Calculated properties

| Crystal | Space group | Functional | Remark | Result |
|---|---|---|---|---|
| Sn2SiGeO8 | Immm, #71 | rSCAN | - | calculated band gap 2.4 eV |
| Ge4Si | C2/m, #12 | DFT (LDA) | doubtful: it includes the strain energy of another functional's geometry | ΔH_f 0.0 eV atom⁻¹ |
| Mg2TeSe | P-4m2, #115 | GW (G0W0@PBEsol) | - | calculated band gap 3.1 eV |
| TiSiN2O | P1, #1 | HSEsol | - | calculated widest gap in the density of states around E_F 3.904 eV; calculated E_LUMO − E_HOMO 3.904 eV |